Calculated properties

Q: What does r2SCAN meta-GGA give for SrAuAl2 (space group Cmcm)?
A: The L* (CIELAB colour) is 77, the CIE a* is 6, the CIELAB yellow-blue coordinate b* is -1 and the colour coordinate C* (CIELAB) is 7.

Task: estimate the r2SCAN meta-GGA result for La6MgAl5 (space group Cmmm).
Answer: ρλ figure of merit along the worst transport axis 34.1 ×10⁻¹⁶ Ω m²